Simulation summary

We ran r2SCAN meta-GGA on Ba<sub>3</sub>Ag<sub>4</sub>Au<sub>2</sub> in #12 and found that its occupation n_5p per Ba atom is 6.0, its centre of gravity of the occupied Ba 5p states with respect to the Fermi energy is -14.20 eV, its occupation n_4d per Ag atom is 9.9, its centre of gravity of the occupied Ag 4d states with respect to the Fermi energy is -4.96 eV, its occupation n_5d per Au atom is 9.9 and its centre of gravity of the occupied Au 5d states with respect to the Fermi energy is -4.48 eV.